First-principles data

With RPBE//rev-vdW-DF2, we obtain for the dissociation step *SiH$_{2}$OH → *SiH$_{2}$ + *OH on the (110) facet of Mo (remark: not checked against measurements) a reaction energy (each species adsorbed separately) of -0.11 eV.
With r²SCAN+rVV10//rev-vdW-DF2, we obtain for *Al(CH$_{3}$O)(CH$_{3}$)$_{2}$ → *Al(CH$_{3}$O)(CH$_{3}$) + *CH$_{3}$ on the Al-terminated (110) facet of Al$_{3}$Ta (remark: this method puts whole depositions too far uphill) a reaction energy (each species adsorbed separately) of 0.34 eV.
With HSE06-D3(BJ)//r²SCAN+rVV10, we obtain for the reaction O-H* + Hf(NMe2)4 → O-Hf(NMe2)3* + HNMe2 (Hf(NMe2)4 = tetrakis(dimethylamido)hafnium) at a full inhibitor layer of aniline (bound by aniline + OH* → C6H6N* + H2O; 3.9 per nm²), less one molecule per cell, on amorphous Ta$_{2}$O$_{5}$ with 4.7 OH/nm² (1.27 nm² supercell) (remark: not checked against measurements; one patch of a glass that a learned potential made; the slab has a lower form) a reaction energy (from the separated reactants to the adsorbed products) of -1.77 eV and a reaction energy (from the separated reactants to the separated products) of -1.43 eV.
Calculations on cyclo[C(CHC)CH(O)CHCHCHCH](ads) + O(ads) → cyclo[C(CHC)CH(O)CCHCHCH](ads) + OH(ads) on Ru(10-15) with rev-vdW-DF2 (remark: not checked against measurements) yield a reaction energy (each species adsorbed separately) of 0.87 eV.
With optB88-vdW//rev-vdW-DF2, we obtain for the elementary step SiF$_{3}$CH$_{3}$* → CH$_{3}$* + SiF$_{3}$* on Si-terminated PtSi(011) (b < a < c setting) (remark: not checked against measurements) a reaction energy (each species adsorbed separately) of -1.03 eV.
With rev-vdW-DF2, we obtain for Ir(CH$_{2}$CHCH$_{2}$)(CO)$_{3}$* + O* -> Ir(CH$_{2}$CCH$_{2}$)(CO)$_{3}$* + OH* on Ir (211) (remark: this method puts whole depositions too far uphill) a reaction energy (each species adsorbed separately) of -0.83 eV.
Calculations on the reaction C4H12NOSi* + H* → C4H13NOSi at a full inhibitor layer of bis(dimethylamino)dimethylsilane (bound by SiMe2(NMe2)2 + H* → SiC4H12N* + C2H7N; 1.4 per nm²) on Cu$_{2}$O(100) slab with 5.6 bridge-bonded OH per nm² (native Cu oxide model) (1.43 nm² supercell) with HSE06-D3(BJ)//r²SCAN+rVV10 (remark: r2SCAN+rVV10 missed its lab check on layers' densities and losses) yield a reaction energy (to the adsorbed products) of 2.49 eV.
Calculations on the reaction O-[C4H12NSi]* + MoCl5 → O-MoCl4* + [C4H12NSi]Cl at a full inhibitor layer of bis(dimethylamino)dimethylsilane (bound by SiMe2(NMe2)2 + H* → SiC4H12N* + C2H7N; 1.8 per nm²) on amorphous Al2O3 with 7.2 OH per nm² (1.11 nm² cell) with rev-vdW-DF2//r²SCAN+rVV10 (remark: not checked against measurements; one patch of a glass that a learned potential made; other bonds change too; the slab has a lower form) yield a reaction energy (from the separated reactants to the adsorbed products) of -1.07 eV and a reaction energy (from the separated reactants to the separated products) of -0.74 eV.